First-principles data

| Crystal | Symmetry | Case | Functional | Remark | Result |
|---|---|---|---|---|---|
| CuFeHf$_2$ | Fm$\bar{3}$m | neutral hafnium-on-iron antisite, vs. pure elements, 32 atoms/cell | PBEsol | - | formation energy 2.2 eV |
| Al$_2$C$_2$NbTi$_3$ | P3m1 | neutral niobium-on-titanium antisite (site 3 of 3), calculated in a cell of 32 atoms | rSCAN | - | density of states within about 0.4 eV of the Fermi level 0.335 states/eV per atom |
| Hf3PtCu2Zn3 | P-62m | (10-10) surface, 17.7 Å film | r²SCAN | - | mean distance to the nearest neighbour 2.577 Å; distance between the film's outermost nuclei 16.31 Å; shortest distance between two atoms 2.470 Å |
| LiNaRb$_2$Te$_2$ | P$\bar{4}$m2 | neutral lithium vacancy, calculated in a cell of 24 atoms | r²SCAN | - | net spin moment of the cell 0.999 μB; largest spin moment on one atom 0.119 μB |
| Se$_4$SnTa$_2$(100) | Imm2 | 3.4 Å slab | vdW-DF2 | doubtful: it includes the strain energy of another functional's geometry | surface energy 0.5 J/m² |
| Cu$_2$Pd(001) | I4/mmm | 8.9 Å slab | vdW-DF-cx | - | work function 4.2 eV |
| Al$_4$Co$_5$In(110) | P4/mmm | 4.0 Å slab | BEEF-vdW | doubtful: it includes the strain energy of another functional's geometry | surface energy 2.0 J/m² |
| Cu$_2$GeHgS$_3$Se(010) | Cm | 11.7 Å slab | TM | doubtful: it includes the strain energy of another functional's geometry | surface energy 0.5 J/m² |
| Pt$_5$SbSn | P4/mmm | - | r2SCAN-L | - | density of states within about 0.4 eV of the Fermi level 0.389 states/eV per atom |
| CuNi$_2$(001) | C2/c | 10.1 Å slab | r²SCAN | - | density of states within about 0.2 eV of the Fermi level 1.128 states/eV per atom; spin polarisation near the Fermi level -74.90 %; largest spin moment on one atom 0.820 μB |
| InAl4P2As3 | Imm2 | (100) surface, 6.0 Å film | TASK | - | electron affinity 4.6 eV |
| Ga$_4$Ni$_8$VZr$_3$ | Pm$\bar{3}$m | - | PET-OMat-S (machine-learned potential) | - | transverse speed of sound in a polycrystal 2.329 km/s; elastic Debye temperature 326.7 K |